{"formula": "Cu5VO6(AsO4)", "sg": "P2_1/c", "xc": "r2SCAN+U", "remark": "with a line 84% as strong at 705 cm⁻¹", "frequency ω of the phonon with the highest infrared intensity [cm-1]": 987}
{"formula": "GaTaO4 (gallium tantalate)", "sg": "I4_1md", "xc": "r2SCAN+U", "remark": "with a line 86% as strong at 495 cm⁻¹", "frequency ω of the phonon with the highest infrared intensity [cm-1]": 226}
{"formula": "CaLaMnNbO6", "sg": "P2_1", "xc": "r2SCAN meta-GGA", "frequency ω of the phonon with the highest infrared intensity [cm-1]": 335, "I_IR of the most intense line [km/mol per formula unit]": 1434, "total IR intensity per unit volume [km/mol per Å³]": 89.41, "relative contribution of the strongest band to the total infrared intensity [%]": 13, "maximum zone-center phonon frequency without the nonanalytic correction [cm-1]": 720}
{"formula": "Ba3Fe3SbSi2O14", "sg": "P321", "xc": "r2SCAN meta-GGA", "frequency ω of the phonon with the highest infrared intensity [cm-1]": 842, "I_IR of the most intense line [km/mol per formula unit]": 3016, "total IR intensity per unit volume [km/mol per Å³]": 53.33, "relative contribution of the strongest band to the total infrared intensity [%]": 17, "maximum zone-center phonon frequency without the nonanalytic correction [cm-1]": 988}
{"formula": "Ba4Fe2Se4I5", "sg": "I4/m", "xc": "r2SCAN meta-GGA", "remark": "with a line 98% as strong at 94 cm⁻¹", "frequency ω of the phonon with the highest infrared intensity [cm-1]": 76}
{"formula": "Na3Cu2FeO6", "sg": "C2/m", "xc": "r2SCAN+U", "frequency ω of the phonon with the highest infrared intensity [cm-1]": 383, "I_IR of the most intense line [km/mol per formula unit]": 1836, "total IR intensity per unit volume [km/mol per Å³]": 49.44, "relative contribution of the strongest band to the total infrared intensity [%]": 30, "maximum zone-center phonon frequency without the nonanalytic correction [cm-1]": 551}
{"formula": "TiNbO4", "sg": "I41md", "xc": "r2SCAN+U", "remark": "with a line 99% as strong at 284 cm⁻¹", "frequency ω of the phonon with the highest infrared intensity [cm-1]": 78}
{"formula": "Ba4Fe2S4I5", "sg": "I4/m", "xc": "r2SCAN meta-GGA", "remark": "with a line 82% as strong at 283 cm⁻¹", "frequency ω of the phonon with the highest infrared intensity [cm-1]": 374}
{"formula": "ZrVO4", "sg": "P2/c", "xc": "r2SCAN meta-GGA", "remark": "with a line 94% as strong at 402 cm⁻¹", "frequency ω of the phonon with the highest infrared intensity [cm-1]": 609}
{"formula": "Cu2CoSiO5", "sg": "C2/m", "xc": "r2SCAN+U", "remark": "with a line 91% as strong at 882 cm⁻¹", "frequency ω of the phonon with the highest infrared intensity [cm-1]": 934}